Relaxed structures from a DFT study of these cases:
- an O vacancy with added F near the interface of SiO2 on relaxed Si0.5Ge0.5(001)
- an O vacancy near the interface of SiO2 on relaxed Si0.5Ge0.5(001)

They can include metastable forms and reference structures, such as a clean host or a free molecule. Learned potentials proposed many of the starting structures, and made any amorphous part.

A periodic cell (FGe47H4O71Si89, charge +1), relaxed in r2SCAN:
212
Lattice="11.1006 0 0 0 11.1006 0 0.0499 0.6202 30.3851" pbc="T T T"
O 10.441 5.54 0.12
O 10.955 0.36 0.324
O 5.374 9.183 0.408
O 3.535 10.958 0.447
Ge 6.646 1.157 0.521
Ge 1.687 7.323 0.477
Si 4.699 4.779 0.699
Si 6.619 6.297 0.731
Si 0.966 1.47 0.792
Si 9.931 10.273 0.811
Si 9.525 4.447 0.898
Si 5.858 8.299 1.705
Si 2.713 0.323 1.821
Ge 5.633 2.929 1.913
Si 2.855 5.74 1.873
Ge 0.112 8.566 1.925
Si 8.235 0.162 2.046
Ge 10.981 3.037 2.098
Si 8.199 5.647 2.317
Ge 4.238 7.181 3.224
Ge 4.131 1.589 3.286
Si 1.462 4.38 3.3
Ge 9.736 7.174 3.344
Si 6.984 9.739 3.297
Si 1.538 9.896 3.297
Ge 9.603 1.573 3.452
Si 6.94 4.166 3.544
Ge 5.537 11.178 4.637
Ge 0.043 0.125 4.689
Si 2.793 2.992 4.702
Ge 0.039 5.715 4.71
Ge 5.515 5.677 4.73
Si 2.865 8.531 4.692
Si 8.377 8.522 4.76
Si 8.332 2.919 4.918
Ge 6.939 1.455 6.146
Ge 1.439 1.562 6.087
Si 4.121 4.333 6.136
Si 9.742 4.347 6.149
Ge 1.469 7.124 6.085
Ge 7 7.075 6.098
Si 4.168 9.878 6.111
Si 9.735 9.884 6.125
Ge 5.555 2.948 7.497
Ge 0.048 2.969 7.508
Si 2.772 5.693 7.507
Si 8.353 5.685 7.511
Ge 0.049 8.521 7.503
Ge 5.592 8.52 7.482
Si 2.798 11.239 7.484
Si 8.354 11.206 7.518
Ge 4.142 1.545 8.897
Ge 9.718 1.542 8.88
Si 1.436 4.329 8.903
Si 6.994 4.307 8.883
Ge 4.161 7.104 8.866
Ge 9.711 7.103 8.89
Si 1.454 9.883 8.898
Si 6.993 9.864 8.897
Si 2.8 2.974 10.277
Si 8.368 2.954 10.264
Ge 5.565 5.678 10.253
Ge 11.109 5.666 10.282
Si 2.815 8.507 10.274
Si 8.335 8.51 10.269
Ge 0.039 11.242 10.29
Ge 5.588 11.241 10.28
Si 9.695 9.868 11.631
Ge 1.458 1.582 11.69
Ge 7.014 1.572 11.678
Si 4.156 4.331 11.657
Si 9.707 4.296 11.675
Ge 1.45 7.065 11.656
Ge 6.971 7.095 11.654
Si 4.18 9.871 11.654
Ge 5.601 3.033 13.047
Si 8.321 5.662 13.016
Ge 11.088 8.479 12.978
Si 8.38 11.236 13.045
Si 2.853 11.253 13.026
Ge 0.041 2.995 13.106
Si 2.784 5.634 13.078
Ge 5.552 8.494 13.067
Si 1.401 9.875 14.267
Ge 4.262 1.572 14.423
Ge 9.726 6.988 14.388
Si 7.024 9.847 14.397
Ge 9.717 1.564 14.464
Si 6.95 4.43 14.491
Ge 4.084 7.089 14.461
Si 1.465 4.303 14.563
Si 2.636 8.515 15.728
Si 8.433 8.488 15.733
Si 8.297 2.997 15.789
Ge 0.095 11.214 15.769
Ge 5.713 11.228 15.812
Si 2.831 2.854 15.901
Ge 0.078 5.752 15.955
Ge 5.505 5.79 15.955
Ge 3.753 10.244 16.875
Si 2.015 0.835 16.986
Si 10.216 9.415 16.966
Si 6.884 7.418 17.13
Si 0.85 7.759 17.097
Si 7.125 1.537 17.166
Ge 9.822 4.14 17.262
Si 4.209 4.242 17.278
H 10.775 3.094 17.85
O 8.368 0.914 18.076
F 7.677 6.222 18.247
O 6.398 8.392 18.336
H 3.952 9.857 18.334
Si 5.488 2.61 18.429
O 3.257 5.063 18.383
O 9.797 9.825 18.509
O 1.817 0.724 18.644
O 1.062 7.666 18.749
O 4.308 1.55 18.846
Si 8.911 5.362 19.112
Si 8.912 10.99 19.205
O 0.851 5.198 19.54
Si 2.864 1.54 19.579
O 2.185 2.991 19.621
Si 2.333 4.57 19.628
O 9.827 6.608 19.57
O 6.199 3.081 19.812
Si 0.34 6.708 19.83
Si 6.554 9.071 19.817
O 7.58 10.307 19.834
O 9.84 0.66 20.299
O 5.102 9.584 20.331
O 8.063 4.803 20.351
Si 6.641 4.189 20.882
O 5.515 5.344 20.898
O 7.075 7.938 20.865
O 3.133 1.023 21.066
O 2.935 4.984 21.058
O 3.867 7.396 21.085
O 0.634 7.163 21.336
Si 4.154 5.884 21.581
Si 4.301 8.877 21.567
Si 10.392 11.383 21.788
O 3.012 9.713 22.024
O 9.87 9.872 21.999
O 0.893 11.369 22.045
Si 2.492 11.238 22.249
O 6.831 3.463 22.29
Si 6.829 7.917 22.479
O 5.408 8.673 22.754
O 9.733 1.274 22.864
Si 0.516 6.908 22.932
O 6.829 6.401 23.018
O 4.181 5.78 23.189
O 10.977 5.467 23.266
O 7.992 8.646 23.277
Si 9.515 9.105 23.368
O 1.955 7.054 23.629
O 10.613 7.968 23.59
O 3.038 0.623 23.686
Si 6.499 3.031 23.816
O 5.092 2.259 23.91
Si 9.218 1.967 24.227
O 9.694 3.483 24.163
O 7.606 1.96 24.287
Si 3.187 6.319 24.361
Si 10.064 4.988 24.517
Si 7.129 5.902 24.542
O 9.546 10.056 24.633
Si 3.992 1.409 24.74
O 6.532 4.399 24.698
O 8.73 5.879 24.701
O 2.719 5.056 25.23
O 3.925 7.398 25.298
O 3.069 2.476 25.512
O 9.787 1.288 25.58
O 6.494 6.97 25.583
O 4.681 11.53 25.841
O 10.88 5.069 25.898
Si 10.129 10.838 25.883
O 0.632 10.639 26.008
Si 3.135 3.894 26.264
Si 5.168 7.572 26.324
O 5.244 9.13 26.758
O 4.583 4.173 26.919
Si 4.486 10.526 27.114
O 9.448 10.245 27.226
O 2.893 10.285 27.293
Si 1.422 10.903 27.406
O 2.129 3.864 27.498
Si 10.605 5.027 27.485
O 1.355 1.381 27.684
O 4.949 6.681 27.656
O 9.1 5.541 27.808
O 10.791 3.511 28.066
Si 5.144 5.129 28.095
O 6.694 4.696 28.243
O 0.567 6.043 28.177
Si 1.166 2.855 28.285
O 5.003 11.138 28.538
Si 10.14 9.69 28.581
O 0.604 10.155 28.586
O 10.19 8.092 28.738
Si 7.967 5.383 28.95
Si 0.159 7.042 29.389
O 4.4 4.955 29.522
O 7.439 6.783 29.626
H 7.42 2.291 29.671
O 1.582 2.831 29.838
O 9.316 10.312 29.817
O 8.578 4.431 30.13
Si 5.05 11.258 30.178
H 2.769 8.945 30.35

A periodic cell (FGe47H4O71Si89, charge +1), relaxed in r2SCAN:
212
Lattice="11.1006 0 0 0 11.1006 0 0.0499 0.6202 30.3851" pbc="T T T"
O 10.438 5.537 0.117
O 10.955 0.372 0.324
O 5.37 9.189 0.404
Ge 6.641 1.165 0.525
Ge 1.68 7.323 0.466
O 3.531 10.964 0.452
Si 4.692 4.777 0.703
Si 6.616 6.296 0.725
Si 0.963 1.476 0.817
Si 9.929 10.282 0.801
Si 9.524 4.448 0.903
Si 5.852 8.302 1.699
Si 2.71 0.323 1.829
Ge 5.629 2.933 1.919
Si 2.846 5.743 1.868
Ge 0.108 8.571 1.914
Si 8.233 0.167 2.042
Ge 10.971 3.042 2.115
Si 8.194 5.653 2.315
Ge 4.229 7.186 3.217
Ge 4.125 1.595 3.289
Si 1.455 4.389 3.303
Ge 9.73 7.184 3.337
Si 6.977 9.744 3.29
Si 1.53 9.896 3.295
Ge 9.591 1.576 3.457
Si 6.935 4.173 3.544
Ge 5.531 11.183 4.634
Ge 0.035 0.129 4.685
Si 2.786 3 4.701
Ge 0.029 5.726 4.708
Ge 5.507 5.684 4.724
Si 2.857 8.534 4.69
Si 8.37 8.531 4.753
Si 8.321 2.926 4.922
Ge 6.926 1.462 6.146
Ge 1.429 1.569 6.08
Si 4.113 4.342 6.131
Si 9.731 4.358 6.146
Ge 1.459 7.131 6.083
Ge 6.991 7.085 6.088
Si 4.159 9.886 6.106
Si 9.725 9.892 6.119
Ge 0.039 2.978 7.499
Ge 5.542 2.957 7.494
Si 2.764 5.701 7.502
Si 8.34 5.7 7.506
Ge 0.037 8.532 7.498
Ge 5.584 8.527 7.474
Si 2.787 11.249 7.478
Si 8.345 11.213 7.514
Ge 4.129 1.554 8.894
Ge 9.706 1.555 8.87
Si 1.427 4.337 8.894
Si 6.977 4.324 8.875
Ge 4.15 7.117 8.857
Ge 9.698 7.118 8.887
Si 1.441 9.895 8.891
Si 6.98 9.872 8.888
Si 8.355 2.971 10.245
Si 2.785 2.985 10.274
Ge 5.546 5.691 10.253
Ge 11.103 5.68 10.266
Si 2.804 8.52 10.263
Si 8.32 8.524 10.269
Ge 5.576 11.247 10.27
Ge 0.028 11.257 10.282
Ge 1.443 7.077 11.641
Si 4.165 9.882 11.645
Si 9.679 9.892 11.626
Ge 1.448 1.59 11.69
Ge 6.998 1.593 11.65
Si 4.131 4.346 11.658
Si 9.698 4.313 11.65
Ge 6.949 7.113 11.653
Ge 5.581 3.034 13.026
Si 8.317 5.669 12.993
Ge 11.088 8.498 12.954
Si 2.847 11.264 13.027
Si 8.356 11.274 13.027
Ge 0.024 3.02 13.092
Si 2.763 5.656 13.086
Ge 5.524 8.51 13.069
Si 1.399 9.876 14.261
Ge 4.245 1.594 14.426
Si 6.932 4.44 14.447
Ge 9.695 7.035 14.351
Si 6.995 9.898 14.363
Ge 9.72 1.586 14.454
Ge 4.074 7.088 14.477
Si 1.437 4.307 14.566
Si 2.617 8.513 15.74
Si 8.384 8.54 15.671
Ge 0.086 11.224 15.746
Si 8.26 3.003 15.78
Ge 5.703 11.256 15.817
Si 2.816 2.874 15.911
Ge 5.536 5.794 15.926
Ge 0.043 5.796 15.955
Si 10.175 9.431 16.909
Ge 3.744 10.247 16.869
Si 1.997 0.838 16.971
Si 7.028 7.298 17.111
Si 0.798 7.798 17.108
Si 7.133 1.542 17.204
Si 4.282 4.224 17.244
Ge 9.559 4.421 17.231
F 8.043 6.162 17.75
O 8.404 0.931 18.077
H 3.954 9.852 18.325
O 3.465 5.09 18.416
O 6.534 8.187 18.384
Si 5.46 2.559 18.45
O 9.79 9.815 18.465
O 1.769 0.73 18.627
O 4.276 1.463 18.761
O 0.91 7.757 18.769
Si 8.914 10.964 19.188
O 1.043 5.28 19.404
Si 2.85 1.536 19.533
O 2.244 3.019 19.502
Si 2.472 4.587 19.596
Si 9.412 4.759 19.673
O 9.908 6.318 19.814
Si 6.619 8.967 19.812
O 7.574 10.267 19.775
O 5.932 3.039 19.924
Si 0.391 6.69 19.867
O 7.907 4.697 20.224
O 9.84 0.627 20.288
O 5.138 9.465 20.271
H 10.235 3.793 20.417
Si 6.549 4.16 20.896
O 7.163 7.939 20.942
O 3.091 1.075 21.042
O 5.522 5.395 20.975
O 2.977 4.915 21.084
O 3.805 7.378 21.128
O 0.778 7.123 21.363
Si 4.312 8.856 21.54
Si 4.139 5.88 21.633
Si 10.385 11.352 21.781
O 3.053 9.751 21.968
O 9.839 9.848 21.987
O 0.886 11.332 22.04
Si 2.494 11.253 22.223
O 6.807 3.46 22.312
Si 6.84 7.931 22.534
O 5.401 8.671 22.746
O 9.725 1.252 22.848
Si 0.547 6.892 22.95
O 6.831 6.422 23.087
O 4.151 5.782 23.239
O 11.024 5.44 23.285
O 7.964 8.692 23.37
Si 9.509 9.093 23.37
O 10.567 7.914 23.533
O 3.034 0.641 23.663
O 1.939 7.093 23.726
Si 6.5 3.028 23.84
O 5.092 2.263 23.951
O 9.69 3.474 24.12
Si 9.22 1.956 24.21
O 7.609 1.946 24.291
Si 3.182 6.338 24.419
Si 10.083 4.962 24.518
Si 7.154 5.895 24.591
O 9.658 10.048 24.621
Si 3.974 1.408 24.747
O 6.559 4.39 24.733
O 8.76 5.866 24.72
O 2.707 5.073 25.282
O 3.956 7.402 25.341
O 3.051 2.477 25.522
O 9.807 1.291 25.564
O 6.529 6.949 25.656
O 4.643 11.509 25.845
O 10.886 4.999 25.909
Si 10.177 10.851 25.881
O 0.678 10.679 26.04
Si 3.133 3.89 26.285
Si 5.195 7.566 26.371
O 5.273 9.128 26.798
O 4.589 4.164 26.928
Si 4.492 10.517 27.133
O 9.474 10.251 27.212
O 2.908 10.249 27.348
O 2.143 3.861 27.533
Si 10.607 4.994 27.495
Si 1.449 10.899 27.452
O 4.951 6.673 27.698
O 1.41 1.371 27.761
O 9.1 5.509 27.812
O 10.807 3.489 28.101
Si 5.143 5.113 28.111
O 0.557 6.037 28.17
Si 1.189 2.854 28.329
O 6.691 4.677 28.261
O 5.013 11.162 28.543
Si 10.14 9.689 28.577
O 0.607 10.142 28.608
O 10.179 8.09 28.734
Si 7.968 5.368 28.956
Si 0.15 7.037 29.381
O 4.394 4.929 29.535
O 7.443 6.773 29.624
H 7.409 2.298 29.671
O 9.313 10.321 29.808
O 1.596 2.861 29.884
O 8.576 4.422 30.143
Si 5.048 11.269 30.183
H 2.764 8.942 30.34

A periodic cell (FGe47H4O71Si89, charge +1), relaxed in r2SCAN:
212
Lattice="11.1006 0 0 0 11.1006 0 0.0499 0.6202 30.3851" pbc="T T T"
H 2.77 8.324 0
O 10.554 5.452 0.18
O 10.998 0.418 0.303
O 5.361 9.203 0.424
O 3.533 10.989 0.429
Ge 6.651 1.167 0.52
Ge 1.741 7.33 0.527
Si 4.719 4.791 0.714
Si 9.96 10.322 0.743
Si 0.973 1.538 0.838
Si 6.63 6.319 0.753
Si 9.538 4.432 0.928
Si 5.853 8.313 1.715
Si 2.721 0.346 1.813
Ge 5.646 2.934 1.918
Si 2.876 5.728 1.905
Ge 0.115 8.594 1.896
Si 8.253 0.156 2.022
Ge 10.948 3.024 2.182
Si 8.212 5.66 2.326
Ge 4.251 7.175 3.245
Ge 4.144 1.589 3.289
Si 1.463 4.376 3.325
Ge 9.754 7.189 3.336
Si 6.999 9.739 3.291
Si 1.539 9.907 3.286
Ge 9.584 1.537 3.489
Si 6.955 4.166 3.546
Ge 5.544 11.171 4.635
Ge 0.043 0.103 4.704
Si 2.794 2.976 4.71
Ge 0.041 5.721 4.716
Ge 5.523 5.662 4.739
Si 2.858 8.528 4.686
Si 8.381 8.514 4.76
Si 8.319 2.905 4.934
Ge 1.44 1.542 6.093
Si 4.123 4.315 6.137
Si 9.741 4.334 6.146
Ge 1.471 7.119 6.09
Ge 7.008 7.057 6.1
Si 4.169 9.864 6.105
Si 9.735 9.863 6.135
Ge 6.929 1.441 6.159
Ge 0.04 2.947 7.503
Ge 5.541 2.924 7.506
Si 2.77 5.672 7.5
Si 8.35 5.659 7.517
Ge 0.044 8.499 7.513
Ge 5.586 8.494 7.474
Si 2.793 11.211 7.487
Si 8.349 11.185 7.52
Ge 4.135 1.513 8.902
Ge 9.715 1.516 8.88
Si 1.433 4.302 8.89
Si 6.986 4.275 8.886
Ge 4.156 7.076 8.862
Ge 9.707 7.076 8.894
Si 6.989 9.831 8.887
Si 1.448 9.855 8.908
Si 2.779 2.936 10.268
Si 8.353 2.911 10.264
Ge 11.102 5.625 10.268
Ge 5.557 5.65 10.252
Si 2.805 8.464 10.277
Si 8.332 8.488 10.27
Ge 0.027 11.212 10.296
Ge 5.575 11.189 10.269
Si 4.136 4.294 11.635
Ge 6.966 7.07 11.647
Si 9.686 9.838 11.648
Ge 1.446 1.547 11.696
Ge 7.019 1.487 11.667
Si 9.702 4.258 11.654
Ge 1.42 7.031 11.653
Si 4.17 9.824 11.652
Ge 5.552 2.928 12.982
Si 8.344 5.648 12.981
Ge 11.066 8.441 12.995
Si 2.834 11.195 13.02
Ge 11.108 2.948 13.099
Si 2.742 5.569 13.059
Ge 5.566 8.476 13.074
Si 8.37 11.176 13.093
Si 7.003 4.292 14.348
Si 1.392 9.828 14.286
Ge 4.246 1.486 14.418
Ge 9.717 6.957 14.418
Ge 4.04 7.086 14.411
Ge 9.715 1.523 14.5
Si 7.019 9.788 14.475
Si 1.415 4.249 14.559
Ge 5.259 5.369 15.549
Si 2.722 2.699 15.841
Si 8.306 2.998 15.79
Si 8.383 8.374 15.812
Si 2.626 8.476 15.759
Ge 0.074 11.143 15.807
Ge 5.712 11.203 15.863
Ge 0.065 5.718 15.966
Ge 3.767 10.178 16.921
Si 1.988 0.734 17.036
Si 10.163 9.368 16.998
Si 4.095 4.064 17.144
Si 0.837 7.733 17.124
Si 7.135 1.561 17.188
Ge 9.644 4.311 17.292
F 5.997 6.549 17.306
Si 7.35 7.415 17.716
H 10.49 3.256 18.022
O 8.417 0.976 18.064
O 3.234 5.065 18.162
Si 5.448 2.599 18.422
H 3.977 9.755 18.369
O 6.695 8.656 18.543
O 9.708 9.835 18.525
O 1.835 0.707 18.699
O 1.111 7.642 18.764
O 4.357 1.468 18.897
Si 8.648 5.807 18.939
Si 8.965 11.095 19.232
O 0.839 5.153 19.375
O 2.299 3.032 19.51
Si 2.354 4.615 19.461
Si 2.894 1.551 19.598
O 9.856 6.701 19.579
O 5.979 3.33 19.758
Si 0.355 6.643 19.799
Si 6.668 9.335 20.015
O 7.638 10.615 20.034
O 7.928 5.016 20.173
O 9.98 0.727 20.27
O 5.169 9.784 20.45
Si 6.557 4.414 20.793
O 2.974 5.132 20.843
O 5.515 5.63 20.923
O 3.829 7.602 21.048
O 3.08 1.148 21.131
O 7.189 8.223 21.074
O 0.751 6.927 21.327
Si 4.084 6.077 21.502
Si 4.304 9.034 21.616
Si 10.382 11.415 21.797
O 9.894 9.881 21.95
O 2.986 9.832 22.051
O 6.749 3.639 22.186
O 0.857 11.467 22.15
Si 2.455 11.341 22.308
Si 6.84 8.159 22.662
O 9.588 1.248 22.838
Si 0.4 6.721 22.892
O 5.352 8.799 22.854
O 3.995 5.932 23.103
O 6.908 6.621 23.108
O 10.214 7.624 23.205
O 10.967 5.245 23.287
Si 9.545 9.065 23.297
O 7.941 8.996 23.489
Si 6.378 3.18 23.697
O 2.999 0.683 23.753
O 5.021 2.322 23.826
O 1.718 7.065 23.775
Si 9.105 1.896 24.236
O 7.534 2.194 24.195
Si 3.074 6.386 24.364
O 9.911 3.251 24.477
O 6.285 4.532 24.59
Si 10.082 4.834 24.586
Si 7.096 5.935 24.566
O 10.193 9.755 24.568
O 8.663 5.602 24.723
Si 3.997 1.473 24.754
O 2.736 5.078 25.231
O 3.897 7.43 25.282
O 9.345 0.927 25.496
O 3.094 2.513 25.583
O 6.504 6.996 25.646
Si 10.182 10.706 25.842
O 4.736 11.595 25.829
O 10.904 5.174 25.926
O 0.635 11.04 26.104
Si 3.165 3.95 26.294
Si 5.137 7.604 26.32
O 5.225 9.169 26.729
O 4.621 4.223 26.93
O 9.54 9.961 27.127
Si 4.5 10.58 27.091
O 2.904 10.371 27.257
Si 10.646 5.086 27.51
Si 1.463 11.037 27.488
O 2.185 3.948 27.554
O 4.907 6.734 27.667
O 9.144 5.597 27.849
O 1.525 1.454 27.983
O 10.844 3.559 28.069
Si 5.16 5.188 28.103
O 6.719 4.778 28.236
O 0.615 6.092 28.205
Si 1.233 2.973 28.393
O 5.021 11.155 28.534
Si 10.191 9.641 28.57
O 0.643 10.141 28.56
O 10.219 8.081 28.927
Si 7.992 5.434 28.967
O 4.429 4.986 29.534
Si 0.226 7.021 29.475
H 7.421 2.316 29.673
O 7.464 6.827 29.655
O 9.357 10.412 29.72
O 1.562 3.06 29.967
O 8.585 4.46 30.142
Si 5.051 11.275 30.172

A periodic cell (FGe47H4O71Si89, net moment 1 μB), relaxed in r2SCAN:
212
Lattice="11.1006 0 0 0 11.1006 0 0.0499 0.6202 30.3851" pbc="T T T"
O 10.443 5.525 0.115
O 10.975 0.382 0.323
O 5.373 9.195 0.401
O 3.535 10.973 0.442
Ge 6.648 1.169 0.524
Ge 1.687 7.32 0.477
Si 4.699 4.781 0.71
Si 6.619 6.306 0.735
Si 0.974 1.489 0.836
Si 9.945 10.293 0.802
Si 9.521 4.449 0.909
Si 5.854 8.31 1.701
Si 2.723 0.324 1.831
Ge 5.637 2.935 1.922
Si 2.854 5.742 1.878
Ge 0.115 8.575 1.918
Si 8.242 0.17 2.041
Ge 10.968 3.044 2.128
Si 8.199 5.659 2.322
Ge 4.238 7.187 3.224
Ge 4.138 1.593 3.293
Si 1.461 4.389 3.31
Ge 9.74 7.185 3.343
Si 6.987 9.747 3.29
Si 1.542 9.896 3.298
Ge 9.595 1.572 3.468
Si 6.944 4.172 3.549
Ge 5.543 11.182 4.64
Ge 0.045 0.125 4.691
Si 2.794 2.996 4.704
Ge 0.04 5.726 4.715
Ge 5.516 5.681 4.731
Si 2.865 8.533 4.696
Si 8.377 8.531 4.756
Si 8.327 2.923 4.929
Ge 1.439 1.566 6.086
Si 4.12 4.337 6.136
Si 9.742 4.353 6.149
Ge 1.468 7.13 6.092
Ge 7 7.083 6.093
Si 4.17 9.882 6.109
Si 9.734 9.887 6.125
Ge 6.935 1.46 6.156
Ge 0.047 2.973 7.505
Ge 5.548 2.952 7.504
Si 2.773 5.696 7.509
Si 8.352 5.694 7.507
Ge 0.045 8.527 7.507
Ge 5.591 8.521 7.48
Si 2.798 11.242 7.48
Si 8.355 11.209 7.521
Ge 4.137 1.542 8.901
Ge 9.719 1.548 8.878
Si 1.437 4.329 8.901
Si 6.99 4.321 8.876
Ge 4.16 7.108 8.867
Ge 9.708 7.104 8.892
Si 1.454 9.89 8.896
Si 6.992 9.862 8.893
Si 8.366 2.969 10.248
Si 2.794 2.971 10.279
Ge 5.562 5.684 10.258
Ge 11.112 5.667 10.277
Si 2.811 8.511 10.272
Si 8.329 8.508 10.27
Ge 0.043 11.25 10.287
Ge 5.586 11.234 10.276
Ge 7.007 1.587 11.646
Si 9.695 9.873 11.618
Ge 1.453 1.585 11.702
Si 4.148 4.331 11.654
Si 9.708 4.301 11.665
Ge 1.449 7.067 11.653
Ge 6.963 7.1 11.666
Si 4.177 9.866 11.658
Ge 5.598 3.027 13.031
Si 8.326 5.659 13.008
Ge 11.077 8.475 12.969
Si 2.854 11.25 13.031
Si 8.377 11.263 12.999
Ge 0.031 3.004 13.112
Si 2.779 5.635 13.077
Ge 5.539 8.494 13.089
Si 1.408 9.852 14.26
Ge 4.256 1.584 14.427
Ge 9.707 7.003 14.389
Si 7.037 9.888 14.352
Ge 9.703 1.562 14.453
Si 6.966 4.399 14.466
Ge 4.104 7.037 14.49
Si 1.445 4.324 14.571
Si 2.632 8.48 15.733
Si 8.38 8.504 15.694
Ge 0.087 11.203 15.735
Si 8.297 2.991 15.79
Ge 5.721 11.237 15.806
Si 2.812 2.861 15.901
Ge 5.593 5.746 15.963
Ge 0.031 5.754 15.963
Si 6.549 7.752 16.937
Si 10.176 9.413 16.91
Ge 3.762 10.218 16.852
Si 2 0.819 16.958
Si 0.797 7.771 17.087
Si 7.134 1.541 17.192
Si 4.269 4.209 17.246
Ge 9.81 4.125 17.27
H 10.863 3.03 17.556
O 8.388 0.913 18.078
H 3.985 9.826 18.309
Si 5.448 2.548 18.45
O 3.445 5.094 18.403
O 6.637 8.079 18.541
O 9.803 9.816 18.466
O 1.772 0.72 18.617
O 4.281 1.434 18.774
O 0.919 7.749 18.754
Si 8.925 10.963 19.184
O 1.008 5.27 19.371
Si 2.845 1.53 19.523
O 2.262 3.019 19.494
Si 9.293 4.831 19.516
Si 2.44 4.592 19.575
O 9.857 6.359 19.707
Si 0.35 6.677 19.821
O 7.597 10.274 19.808
O 5.888 3.046 19.936
Si 6.665 8.964 19.89
O 7.783 4.819 20.066
O 9.853 0.62 20.287
O 5.174 9.467 20.329
F 10.069 3.838 20.489
Si 6.516 4.208 20.848
O 3.057 1.082 21.044
O 5.475 5.423 20.986
O 2.927 4.949 21.067
O 7.212 7.987 21.059
O 3.777 7.407 21.158
O 0.716 7.08 21.337
Si 4.089 5.897 21.632
Si 4.314 8.871 21.575
Si 10.369 11.346 21.782
O 3.057 9.769 21.995
O 9.778 9.856 22
O 0.867 11.294 22.061
Si 2.475 11.263 22.229
O 6.833 3.53 22.274
Si 6.826 7.964 22.625
O 5.374 8.681 22.809
O 9.733 1.252 22.858
Si 0.508 6.867 22.925
O 6.811 6.442 23.137
O 4.104 5.781 23.241
O 11.015 5.417 23.309
Si 9.487 9.092 23.384
O 10.505 7.875 23.491
O 7.931 8.728 23.493
O 3.011 0.67 23.669
O 1.897 7.104 23.711
Si 6.493 3.048 23.782
O 5.076 2.288 23.896
O 7.577 1.937 24.227
Si 9.189 1.952 24.199
O 9.651 3.471 24.155
Si 3.142 6.355 24.413
Si 10.067 4.955 24.537
Si 7.142 5.885 24.621
O 9.748 10.032 24.626
Si 3.975 1.44 24.726
O 6.553 4.375 24.727
O 8.748 5.863 24.761
O 2.67 5.102 25.297
O 3.93 7.413 25.338
O 3.068 2.51 25.521
O 9.736 1.286 25.572
O 6.502 6.923 25.697
O 4.65 11.543 25.83
O 10.879 4.983 25.925
Si 10.183 10.869 25.888
O 0.688 10.764 26.058
Si 3.13 3.922 26.287
Si 5.166 7.577 26.373
O 5.266 9.147 26.771
O 4.587 4.214 26.919
Si 4.499 10.543 27.114
O 9.49 10.242 27.212
O 2.917 10.274 27.338
O 2.158 3.876 27.55
Si 10.611 4.997 27.509
Si 1.464 10.93 27.47
O 4.911 6.713 27.721
O 1.447 1.391 27.822
O 9.106 5.515 27.828
O 10.821 3.498 28.129
Si 5.131 5.15 28.116
O 0.563 6.046 28.17
O 6.683 4.72 28.257
Si 1.21 2.879 28.363
O 5.025 11.17 28.533
Si 10.156 9.692 28.58
O 0.623 10.144 28.606
O 10.189 8.095 28.75
Si 7.965 5.386 28.965
Si 0.159 7.037 29.391
O 4.392 4.939 29.541
O 7.451 6.794 29.634
H 7.412 2.301 29.667
O 9.331 10.336 29.805
O 1.612 2.902 29.919
O 8.562 4.431 30.15
Si 5.053 11.275 30.176
H 2.771 8.935 30.34
